| Crystal | Space group | Method | Remark | Relative energy E_rel (reference: Fd-3m structure) [meV/atom] |
|---|---|---|---|---|
| tetragonal Cd1 Ni2 O4 | #88 | BLYP | doubtful: it includes the strain energy of another functional's geometry | -7.96 |
| cubic In1 Li1 | #221 | MACE-MPA-0 (machine-learned potential) | - | -23.98 |